Within r2SCAN+D4, CdLaLuSiO6 (R3) is found to have a lowest zone-center optical phonon frequency (negative if imaginary) of 114.2 1/cm, an average electronic part of the relative permittivity of 4.254, a long-wavelength refractive index n<sub>∞</sub> averaged over polarisation directions of 2.062 and a double refraction (n<sub>e</sub> − n<sub>o</sub>) of -0.088.